Computed values

Task: estimate the DD-PBE0 on HSE06 geometries result for a Ta$_{\mathrm{i}}$ center in c-Si (charge +2, spin 3/2, about Td symmetry, nucleus: Si with 4 Si at 2.35 to 2.36 Å, 5.96 Å from the atom with the most spin, mean of 12 alike) (remark: sensitive to the k-mesh; the isotropic part lacks core polarization).
Answer: ²⁹Si isotropic hf coupling (A$_{xx}$ + A$_{yy}$ + A$_{zz}$)/3 -2.37 MHz and axial spin-dipolar term b of the ²⁹Si A-tensor (A∥ = a$_{iso}$ + 2b) -0.39 MHz

Q: What does PBEsol on HSE06 geometries give for F$_{\mathrm{i}}$–H$_{\mathrm{i}}$ in low quartz (SiO$_{2}$) (charge -1, spin 1/2, about C1 symmetry, nucleus: Si with 4 O at 1.66 to 1.72 Å and 1 F at 1.70 Å, 2.18 Å from the atom with the most spin) (remark: this charge is never the stable one; the isotropic part lacks core polarization)?
A: The ²⁹Si isotropic hf coupling (A$_{xx}$ + A$_{yy}$ + A$_{zz}$)/3 is 13.9 MHz and the axial spin-dipolar term b of the ²⁹Si A-tensor (A∥ = a$_{iso}$ + 2b) is -1.06 MHz.

Q: What does DD-PBE0 on HSE06 geometries give for a P$_{\mathrm{N}}$ center in β-Si$_{3}$N$_{4}$ (charge -1, spin 1/2, on the N site with 3 Si at a mean 1.74 Å, about C1 symmetry, nucleus: Si with 3 N at 1.75 to 1.76 Å, 1 P at 2.18 Å and 1 Si at 2.45 Å, with the most spin) (remark: this charge is never the stable one; the isotropic part lacks core polarization)?
A: The ²⁹Si isotropic hf coupling (A$_{xx}$ + A$_{yy}$ + A$_{zz}$)/3 is -273 MHz and the axial spin-dipolar term b of the ²⁹Si A-tensor (A∥ = a$_{iso}$ + 2b) is -34.2 MHz.

Q: What does HSE06 give for Vac$_{\mathrm{Si}}$–H$_{\mathrm{i}}$ in 4H-SiC (P6$_{3}$mc) (4H polytype, charge -1, spin 1, on the hexagonal site of Si, about C3v symmetry, nucleus: Si with 4 C at 1.88 to 1.89 Å, 4.65 Å from the atom with the most spin, mean of 3 alike) (remark: the isotropic part lacks core polarization)?
A: The ²⁹Si isotropic hf coupling (A$_{xx}$ + A$_{yy}$ + A$_{zz}$)/3 is -1.35 MHz and the axial spin-dipolar term b of the ²⁹Si A-tensor (A∥ = a$_{iso}$ + 2b) is -0.30 MHz.